[PET-OMat-S+D3(BJ) (machine-learned potential)] tetragonal zinc orthosilicate (Zn2SiO4) (I-42m, #121) (remark: without LO-TO splitting): highest phonon wavenumber at q = 0 (without LO–TO splitting) = 883 cm-1
[DFT (LDA)] CsTlGeCl5Br (Imm2): effective mass of electrons = 0.50 m_0
[LC-ωPBE] ZrRu2Si (Fm-3m): calculated smallest direct gap = 5.191 eV
[r²SCAN+rVV10] trigonal F6NiPRb (P3, #143): magnetic moment = 0.22 μB/atom
[DFT-PBEsol] monoclinic ordered Sc0.5In0.5N (P2/m, #10): low-frequency dielectric constant = 45.5
[HSE06+D3] trigonal Ga3InSeTe3 (P3m1, #156), ε_biax = +0.75% in the (0001) plane: calculated bandgap energy = 1.13 eV
[DFT-r2SCAN] tetragonal ordered Hg0.25Mg0.75O (P-4m2, #115): calculated smallest direct gap = 1.159 eV
[DFT-HSE06] tetragonal SnTaTi2 (P4/mmm, #123): calculated bandgap energy = 0.00 eV
[DFT-r2SCAN] tetragonal InNb5 (P4/mmm, #123), ε_biax = +1.2% in the (001) plane: near-Fermi-level density of states (DOS, window half-width ≈ 0.2 eV) = 0.744 states/eV per atom, strain energy per atom = 4.104 meV atom⁻¹, mean in-plane normal stress in the tension-positive convention = 3.059 GPa
[DFT-r2SCAN] ScS2 (C2/m): highest Γ-point phonon frequency of the simulation cell = 531.5 cm-1
[PET-OMat-S (machine-learned potential)] orthorhombic CdHgS3SeZn2 (Amm2, #38), ε_biax = +0.75% in the (100) plane: lowest optical phonon frequency at Γ (imaginary shown as negative) = 31.84 cm-1
[PET-OMAD-S (machine-learned potential)] Mg6In2N (Fm-3m): atomic volume = 19.1 Å^3/atom
[DFT-PBEsol] Cs2Pt (Fm-3m): atomic volume = 42.0 Å^3/atom
[OFR2] rhombohedral C2NbTa2 (R-3m, #166): atomic volume = 12.7 Å^3/atom
[PET-MAD-S 1.6 (machine-learned potential)] rhombohedral ordered Ba0.5Sr0.5Te (R3m, #160): C44 = 20.39 GPa, Poisson's ratio (Hill) = 0.272, longitudinal wave speed cL in a polycrystal = 3.367 km/s, polycrystalline transverse sound velocity = 1.883 km/s, θD from the mean sound velocity = 181.5 K
[HSE12] trigonal GeNaSb (P3m1, #156): calculated bandgap energy = 0.48 eV
[DFT (LDA)] cubic ordered Al0.25In0.75Se (Pm-3m, #221), fixed AlIn3Te4 cell (remark: without LO-TO splitting): highest phonon wavenumber at q = 0 (without LO–TO splitting) = 111 cm-1
[DFT-PBEsol] rhombohedral BaCaO6Se2 (R-3, #148): bulk modulus K = 54 GPa
[DFT-r2SCAN] tetragonal yttrium orthotantalate (YTaO4) (I-4m2, #119): hole effective mass mh* harmonically averaged over directions = 2.856 m_0
[DFT-PBEsol] orthorhombic GaSi3Sr2 (Pmm2, #25): lowest optical phonon frequency at Γ (imaginary shown as negative) = -53.48 cm-1
[SCAN] cubic Rh3Sb (Pm-3m, #221), +2.4% biaxial strain parallel to (001), zero out-of-plane strain: near-Fermi-level density of states (DOS, window half-width ≈ 0.2 eV) = 0.460 states/eV per atom, Fermi velocity averaged over the Fermi surface = 3.637 10⁵ m/s, strain energy per atom = 27.63 meV atom⁻¹, mean in-plane normal stress in the tension-positive convention = 11.04 GPa
[rMS-RPBEl] tetragonal BiInO2Sc (I4mm, #107), ε_biax = -1.2% in the (001) plane: calculated bandgap energy = 0.00 eV
[DFT (LDA)] tetragonal Br2Cl2Cs2Zn (I4/mmm, #139): C33 = 46.53 GPa, C44 = 2.27 GPa, Poisson's ratio (Hill) = 0.362, longitudinal wave speed cL in a polycrystal = 2.806 km/s, polycrystalline transverse sound velocity = 1.305 km/s, θD from the mean sound velocity = 141.0 K
[DFT-PBEsol] trigonal P2Pd2Zr (P-3m1, #164) (remark: without LO-TO splitting): highest phonon wavenumber at q = 0 (without LO–TO splitting) = 331 cm-1
[DFT-PBEsol] orthorhombic ordered Al0.5In0.5Sc (Pmmm, #47), fixed MgSc2In cell: near-Fermi-level density of states (DOS, window half-width ≈ 0.2 eV) = 0.929 states/eV per atom, Fermi velocity averaged over the Fermi surface = 2.626 10⁵ m/s, polarization-averaged intraband plasma energy = 3.401 eV, (ρλ)_avg over directions = 16.45 10⁻¹⁶ Ω m²
[DFT (LDA)] rhombohedral As2CdO6Pb (R3, #146): hole effective mass mh* harmonically averaged over directions = 3.155 m_0
[TM] YPdAs (F-43m): calculated smallest direct gap = 0.497 eV
[PET-OMat-S (machine-learned potential)] triclinic NbSe10V3 (P1, #1): atomic volume = 22.3 Å^3/atom
[DFT-PBEsol] Sc3In2Al2N7 (R-3m), -2% biaxial strain in the (0001) plane: atomic volume = 10.4 Å^3/atom
[DFT-HSE06] trigonal AgF6KPb (P312, #149) (remark: without LO-TO splitting): highest phonon wavenumber at q = 0 (without LO–TO splitting) = 514 cm-1
[DFT-r2SCAN] orthorhombic As2In6P3Sb (Pmm2, #25): atomic volume = 28.1 Å^3/atom
[DFT-PBEsol] Li2ZrF6 (P-31m): ΔHf = -3.43 eV atom⁻¹